First-principles data

Crystal  Symmetry  System  Theory  Remark  Electron effective mass [m0]
Ta3VO10  Pm  pressure: 10 GPa  DFT (r2SCAN)  -  2.15
MgAl2HfO6  P4/mmm  pressure: 6 GPa  DFT (PBE)  -  0.36
ScInAl2S6  R3  -  DFT (PBEsol)  -  0.88
K6Cl5Br  Cmmm  -  DFT (PBE)  -  0.38
GeSi15  P3m1  +2.4% shear deformation between [0001] and [11-20]  DFT (PBEsol)  doubtful: the gap is so narrow that the bands may be inverted  0.28
Zn2Cl3Br  P3m1  -  PBE+D3(BJ)  -  0.35
Sr2InVO6  Fm-3m  -  DFT (PBE)  -  2.15
RbScTi2O6  I-42m  -  DFT (r2SCAN)  -  1.39